Calculated properties

Crystal & Symmetry & Method & Remark & Mixing enthalpy with respect to Cm Sn₂Ge₅Si and Cm Sn₂Ge₅C [meV per atom] \\
\hline
Sn₄Ge₁₀SiC & No. 1 & rev-vdW-DF2 & doubtful: it includes the strain energy of another functional's geometry & 8.523 \\